At the HSE06 level, Li6Hf2Zr5TiNi8In6Pb2 (R3m) shows a net magnetic moment of 0.00 μB/atom.

At the r²SCAN level, BaFe2N2 (Pmmn) shows a net magnetic moment of 0.00 μB/atom.

At the HSEsol level, Ba3GeO (P63/m) shows a net magnetic moment of 0.00 μB/atom.

According to r²SCAN, LuTaN2 (P63/mmc) has a net magnetic moment of 0.00 μB/atom.

At the r²SCAN level, Sr18NiTi8O36 (Fmmm) shows a net magnetic moment of 0.00 μB/atom.

According to r²SCAN, LuTaC2 (R-3m) has a net magnetic moment of 0.00 μB/atom.

At the r²SCAN level, Li2BeSiO4 (P21/c) shows a net magnetic moment of 0.00 μB/atom.

At the r²SCAN level, Ta4MoC4 (I4/m) shows a net magnetic moment of 0.00 μB/atom.